Computed values

According to HSE06 on r2SCAN geometries, ZnO (P63mc) with In on 6.25% of the Zn sites (2.6×10²¹ cm⁻³) (periodic array of neutral dopants, at the undoped r2SCAN lattice, no spin-orbit coupling) (remark: this method missed its lab check) has a conductivity effective mass along c (pristine host, rigid-band model, same electron density) of 0.538 m₀ and an optical effective mass perpendicular to the c axis (undoped host, rigid bands, same electron concentration) of 0.557 m₀.

At the hybrid DFT (HSE06) level, amorphous InGaZnO$_{4}$ containing an F_i defect (E$_{F}$ = E$_{CBM}$, μ = ½E(F$_{2}$)) (remark: a learned potential made the glass; not checked against measurements) shows a root-mean-square deviation of the formation energy from its site average, charge -1 of 0.23 eV.

At the r2SCAN ΔSCF on r2SCAN+rVV10 geometries level, a surface Al atom (bonded to 5 O, and to P of the adsorbate; 2.0 Å below the adsorbate-free surface's top heavy atom) beside intact adsorbed PH3 on non-crystalline Al$_{2}$O$_{3}$ carrying 7.2 OH per nm² of surface (coverage 0.90 × 10¹⁴ cm⁻²) (remark: its lab check passed, but had no case like this; one small patch, and a learned potential made the glass; the surface is metastable, as it has a lower form) shows an Al 2p3/2 core-level shift with respect to the substrate line of 0.64 eV, a ΔBE_initial(Al 2p3/2) vs. substrate peak of 0.63 eV and a final-state relaxation term in BE(Al 2p3/2) − BE(substrate Al 2p3/2) of 0.01 eV.

At the harmonic transition-state theory on RPBE//rev-vdW-DF2 level, the decomposition of surface-bound Ru(C$_{2}$H$_{5}$)F$_{4}$ to surface-bound Ru(C$_{2}$H$_{4}$)F$_{4}$ and hydrogen adatom on Ru(0001) shows a log₁₀ of the forward rate constant k$_{f}$ (s⁻¹) at 200 °C of 3.6, a log₁₀ of the forward rate constant k$_{f}$ (s⁻¹) at 300 °C of 5.1, a log₁₀ of the forward rate constant k$_{f}$ (s⁻¹) at 400 °C of 6.2 and a log10 k$_{b}$ (s⁻¹ per site, unit coverages) at 300 °C of 1.8.

At the CCSD(T)//ωB97X-D3(BJ) level, the gas-phase dissociation SiMe2Cl2 → SiMeCl2 + CH3 (remark: not checked against measurements) shows an energy required to break the bond at T = 0 K of 3.99 eV.

According to PW6B95-D3(BJ)//ωB97X-D3(BJ), the gas-phase reaction HN(CH3)2 + cyclo[CH2SiH2CH2SiH2] → CH3N(CH3)SiH2CH2SiH2CH3 (second reactant: a molecular model of a carbosilane ring of two Si; surface modeled: a low-k organosilicate) (remark: not checked against measurements) has an activation enthalpy ΔH‡ at 298 K for the singlet pathway from isolated reactants of 99.4 kJ/mol.

According to HSE06 (relaxed in HSE06), N_O in a-Ga$_{2}$O$_{3}$ (O site originally coordinated by three Ga atoms at 1.82, 1.91 and 1.95 Å) (remark: a learned potential made the glass; not checked against measurements, and a related check on crystals missed; one site in one model) has a correlation energy U including structural relaxation of 0.38 eV.

According to r2SCAN+rVV10//rev-vdW-DF2, the reaction CCHCHCHCCH2CH2CHO* + O* → CCHCHCHCCH2CH2CO* + OH* on Rh(111) (remark: the same calculation in rev-vdW-DF2 missed its lab check; the slab's lower magnetic state isn't used) has an activation energy relative to the separately adsorbed reactants of 1.12 eV.

According to PBE0-D3(BJ)/SMD//B3LYP-D4, the aqueous cleavage of the Ge-O bond of Ge(OH)3-OGe(OH)3 (a cluster model of GeO2) by H2SO4 (3 further explicit waters, etchant at 1 mol/L, its parts already together, associative path) (remark: this method missed its lab check) has a free energy of the pre-reaction complex with respect to the isolated reactants at 25 °C of 1.2 kJ/mol, a free energy of TS1 (Ge–O formation with H transfer) relative to the isolated reactants at 25 °C of 20.4 kJ/mol, a Gibbs energy change from the separated reactants to the first intermediate (adduct) at 25 °C of 4.9 kJ/mol, a second-intermediate free energy referenced to the free reactants (adduct, 25 °C) of 34.4 kJ/mol, a Gibbs energy ΔG at 25 °C of the third intermediate (an adduct) referenced to infinitely separated reactants of 33.6 kJ/mol and a ΔG(separated reactants → product complex) at 25 °C of 14.4 kJ/mol.

At the transition-state theory on rev-vdW-DF2//r2SCAN+rVV10 level, (cyclopentadienyl)tris(dimethylamido)hafnium adsorbed on a full inhibitor layer of butylphosphonic acid (bound by BuPO3H2 + OH* → PC4H10O3* + H2O; 3.4 per nm²), less one molecule per cell, on non-crystalline SiO$_{2}$ with 4.1 surface OH groups per square nanometer (1.45 nm² of surface per supercell) (remark: not checked against measurements; one patch of a glass that a learned potential made; the slab has a lower form; with estimated vibrations) shows an Arrhenius activation energy of molecular desorption at 250 °C of 0.83 eV, a base-10 logarithm of the rate constant for desorption of the intact molecule in s⁻¹ at 150 °C of 9.2, a base-10 logarithm of the rate constant for desorption of the intact molecule in s⁻¹ at 250 °C of 11.1 and a base-10 logarithm of the rate constant for desorption of the intact molecule in s⁻¹ at 350 °C of 12.4.

According to DFT (r2SCAN), amorphous TiN (without spin) (remark: not checked against measurements; a learned potential made the glass) has a density of 4.77 g/cm^3 and a density of states at the Fermi level of 0.40 states/(eV atom).

According to PBEsol on HSE06 geometries, Ni on In's site in bixbyite In2O3 in Ia-3 (charge 0, spin 1/2, on the In site with 6 O at a mean 2.18 Å, about Ci symmetry, nucleus: In with 6 O at 2.11 to 2.25 Å, 3.79 Å from the atom with the most spin, mean of 2 alike) (remark: the isotropic part lacks core polarization) has an A$_{iso}$(¹¹⁵In) of -0.40 MHz and an anisotropic ¹¹⁵In hyperfine interaction constant b (A∥ = a + 2b) of -0.39 MHz.

According to RPBE on rescaled rev-vdW-DF2 geometries, B in place of one Si atom 0.5 Å below the Si-terminated tetragonal MoSi2(112) surface (remark: the same calculation in rev-vdW-DF2 missed its lab check on pure metals) has an E$_{subst}$ for B replacing Si, with μ(B) = E(BH$_{3}$, gas) − (3/2)E(H$_{2}$, gas) and μ(Si) = E(solid Si) per atom of -0.13 eV and an energy of the impurity at this site relative to the same kind of site 4.4 Å deep (negative means more stable here) of -1.10 eV.

At the G₀W₀@r2SCAN + r2SCAN relaxation energies level, interstitial O in zinc-blende CdS in F-43m (remark: a lower state may be missing; not converged with the cell's size; not checked against measurements) shows a trap level E$_{t}$ − E$_{v}$ (+/0) of 0.79 eV.

At the ωB97M-V//r2SCAN+rVV10 level, PCl3 adsorbed on amorphous Si$_{2}$N$_{2}$O surface model with NH$_{2}$, OH and NH groups at respective areal densities of 1.7, 3.4 and 3.4 nm⁻² (1.18 nm² of surface per supercell) (remark: not checked against measurements; one patch of a glass that a learned potential made; the slab has a lower form) shows a molecular adsorption energy, E(surface + molecule) − E(surface) − E(molecule) of -0.57 eV.

According to B2GP-PLYP-D3(BJ)//ωB97X-D3(BJ), the gas-phase dissociation AlH3(thf) → AlH3 + THF (thf: tetrahydrofuran) (remark: not checked against measurements) has an energy required to break the bond at T = 0 K of 1.07 eV.

According to LC-ωPBE-D3(BJ)/SMD//B3LYP-D4 with no outer waters, the aqueous conversion of [BaCl(H2O)7]⁺ (distorted dodecahedral, singlet) to [BaCl(H2O)6]⁺ (pentagonal bipyramidal, singlet) (equation balanced using liquid H2O) (remark: not checked against measurements) has a standard ΔG at 25 °C of -2.2 kJ/mol.

According to hybrid DFT (HSE06), an Al vacancy complexed with an O-for-N substitution in 2H-aluminium nitride (charge +1, spin 3/2, about Cs symmetry, nucleus: N with 3 Al at 1.88 to 1.90 Å, with the most spin, mean of 3 alike) (remark: a state with opposed spins is lower; the ground state is unsure) has an a$_{iso}$(¹⁴N) of 8.62 MHz, a dipolar hyperfine coupling T of ¹⁴N (A∥ = A$_{iso}$ + 2T) of 12.6 MHz, a ¹⁴N quadrupole coupling constant e²qQ/h of 5.74 MHz, a quadrupole asymmetry parameter of 0.01, a N↑ − N↓ in the atom's Voronoi cell of 0.855 electrons and a PAW-sphere s spin population of the atom of 0.020 electrons.

At the ωB97M-V//ωB97X-D3(BJ) level, the gas-phase dissociation InMe2(OH)⁺ → InMe(OH)⁺ + CH3 (remark: not checked against measurements) shows a ΔE of dissociation at 0 K of 0.65 eV.

According to hybrid DFT (HSE06), interstitial S inside the layer in free-standing monolayer WS2 (2H) under 2% biaxial compression (remark: the same atoms are lower as another defect; such values missed their lab check) has a trap level E$_{t}$ − E$_{v}$ (0/-) of 2.19 eV, a trap depth E$_{c}$ − E$_{t}$ (0/-) of 0.36 eV and a CTL (0/-1) w.r.t. vacuum of -3.84 eV.

At the transition-state theory on r2SCAN+rVV10 level, the reaction Ru(tmm)(CO)3 → Ru(tmm)(CO)2* + CO* (Ru(tmm)(CO)3 = tricarbonyl(trimethylenemethane)ruthenium) at a full inhibitor layer of butanethiol (bound by BuSH → C4H9S* + H*; 5.1 per nm²) on bare C54-TiSi2(001) (1.57 nm² cell, gas at 10 Pa) (remark: not checked against measurements; a surface atom is drawn up, over an unknown barrier; from a constrained structure, not a true saddle; other bonds change too; the slab has a lower form; with estimated vibrations) shows a log10 of the prefactor of the reaction from the adsorbed state in s⁻¹ at 250 °C of 11.4 and a log10(k/s⁻¹) from the adsorbed state at 250 °C of -26.2.

According to DFT (PBEsol), orthorhombic Pca2_1 ZrO$_{2}$ with Y and Si on 12.5% and 6.25% of the cation sites and compensating V_O on 3.12% of the O sites (0 GPa, one Zr$_{26}$Y$_{4}$Si$_{2}$O$_{62}$ quasirandom supercell, lowest of the unconstrained ferroelectric switching paths found, 32 formula units) (remark: not checked against measurements) has a polarization reversal barrier of 68.5 meV per formula unit.

At the RPBE on rescaled r2SCAN geometries level, Os in P63/mmc (remark: not checked against measurements) shows a bulk ballistic conductance per unit area along [0001] at 300 K of 1.41 ×10¹⁵ S/m².

At the DFT-LDA level, wurtzite Al$_{0.75}$Sc$_{0.25}$N doped with 8.33% Ga on the cation sites (0 GPa, Al$_{32}$Sc$_{12}$Ga$_{4}$N$_{48}$ quasirandom supercell, single configuration, one polar domain) (remark: not checked against measurements) shows an e33 of 2.33 C/m², an e31 of -0.75 C/m², an e15 of -0.30 C/m² and an e31,f of -2.06 C/m².

According to r2SCAN with HSE06 band edges, H at an interstitial site in tetragonal zirconium(IV) oxide (using elemental reference phases for the atomic chemical potentials) (remark: not checked against measurements) has a defect formation energy E^f for a mid-gap Fermi level of 0.48 eV and a stable charge state q at midgap E$_{F}$ of 1 e.

According to DFT (PBEsol), the Σ9 (11 11 -1)/(-1-11)[1-10] asymmetric tilt grain boundary in fcc Al (remark: not checked against measurements) has a W$_{sep}$ (work of separation) of 1.59 J m⁻².

According to scalar-relativistic r2SCAN, an isolated pair of neutral Ni and Au atoms (lowest electronic state found, classical scattering by the repulsive part of the potential, by centre-of-mass energy) (remark: not checked against measurements) has a momentum-transfer cross section at 100 eV of 4.42 Å², a momentum-transfer cross section at 300 eV of 2.85 Å², a momentum-transfer cross section at 1000 eV of 1.63 Å² and a momentum-transfer cross section at 3000 eV of 0.917 Å².

According to ωB97X-D3(BJ), gaseous LaCl2I (name: dichloroiodolanthanum) has a central atom–ligand distance d(La–Cl) of 2.590 Å, a d(La–I) of 2.918 Å, a bond angle ∠(Cl–La–Cl) of 119 degrees, a smallest Cl–La–I bond angle of 119 degrees and a maximum Cl–La–I valence angle of 120 degrees.

At the PBEsol (partly with r2SCAN force constants) + T-matrix and Boltzmann transport level, a Si-for-Ga substitution in zinc-blende gallium(III) antimonide in F$\bar{4}$3m, cubic (charge state +1, free-carrier scattering neglected, defect concentration 1 × 10²⁰ cm⁻³) (remark: the same calculation in r2SCAN missed its lab check on dopants that give free carriers; the defect's scattering is probably a little low; the host's gap nearly or wholly closes in this functional) shows a κ$_{lat}$ at 300 K with the defect modeled as a pure force-constant perturbation of 27.2 W/(m·K).

According to RPBE on r2SCAN+rVV10 geometries, one Li atom on free-standing graphene with a N-substituted C monovacancy (3 N atoms replacing the rim atoms) (remark: the same calculation in r2SCAN+rVV10 missed its lab check) has a depth of the deepest binding site below the free-atom energy (positive if bound) of 4.39 eV, an E$_{TS}$ (through-sheet penetration, free atom = 0) of -3.08 eV, a most favourable site energy, adatom on the perfect sheet taken as zero of -3.35 eV and a saddle-point energy for permeation through the sheet, relative to an adatom on the pristine sheet of -2.05 eV.

According to rev-vdW-DF2, atomic O overlayer on the Co-Si co-terminated (110) face of CoSi$_{2}$ (slab area 1.21 × 10⁻¹⁴ cm² per cell) (remark: not checked against measurements) has an adlayer formation energy per adsorbate at 0.8/nm², with gas-phase O$_{2}$ as the reference state of -3.74 eV, an adlayer formation energy per adsorbate at 2.5/nm², with gas-phase O$_{2}$ as the reference state of -3.71 eV and an adlayer formation energy per adsorbate at 4.9/nm², with gas-phase O$_{2}$ as the reference state of -3.70 eV.

According to r2SCAN+rVV10, the removal of one surface atom as Ir(g) on initially bare Ir(111), after adsorbing 7.9 S per nm² (0.76 nm² cell) (remark: not checked against measurements; an upper bound) has a lowest-energy removal cost among the sites examined, any ligands taken off the surface of 8.57 eV.